DFT results

TiC (space group Fm-3m), Ga diffusion via vacancies, on C's site, paired with a vacancy of C by PBEsol on r²SCAN geometries (remark: not checked against measurements; activation energies built on it missed their lab check) -> migration barrier in all three dimensions 2.67 eV, E_saddle,max (solute hops) − E_min (solute–vacancy pair) 1.72 eV
diffusion of the pair of substitutional B and a vacancy on Si sites in bulk NiSi2 by DFT-r2SCAN (remark: this method missed its lab check) -> activation energy for migration 1.55 eV
diffusion of the pair of substitutional Ti and a vacancy on Si sites in bulk tetragonal MoSi2 by DFT-r2SCAN (remark: this method missed its lab check) -> activation energy for migration 1.11 eV
zinc-blende InP (space group F-43m), C diffusing interstitially, path: the lowest for long-range travel, charge 0 by DFT-PBEsol (remark: a change of spin could lower the barrier) -> migration energy barrier 1.07 eV
zinc-blende GaAs (space group F-43m), Mo migration by the interstitial mechanism, path: the lowest for long-range travel, charge 0 by DFT-HSE06 (remark: a change of spin could lower the barrier) -> migration energy barrier 1.19 eV
diffusion of the pair of substitutional Al and a vacancy on Si sites along the (114)[1-10] symmetric tilt grain boundary in C11b WSi2 by RPBE (remark: not checked against measurements) -> ΔE_m ([1-10]) 1.74 eV, ΔE_m ([22-1]) 2.86 eV, migration barrier along the easiest direction, referenced to bulk 1.12 eV, migration barrier in the easiest direction minus the bulk's, plus the segregation energy -0.69 eV
Pd2Si (space group P-62m), Nb diffusing interstitially by RPBE on r²SCAN geometries (remark: not checked against measurements; a lower, disordered structure isn't counted) -> migration barrier E_m (∥ [001]) 2.03 eV, migration barrier in all three dimensions 3.00 eV, transition-state solution energy of Nb, highest saddle, vs. elemental bulk Nb 3.28 eV
Nb4N3 (space group I4/mmm), Ga diffusing interstitially by PBEsol on r²SCAN geometries (remark: not checked against measurements) -> in-plane migration barrier, (001) plane 3.82 eV, E_m (3D), upper bound 5.03 eV, transition-state solution energy of Ga, highest saddle, vs. elemental bulk Ga 7.38 eV